Computed values

## Ca6AsNSb2 in No. 225
PBE results
remark: doubtful: the cell and its end members may not have kept one structure
excess enthalpy over a mechanical mixture of Pm-3m Ca3NSb and Pm-3m Ca3AsSb: -10.10 meV atom⁻¹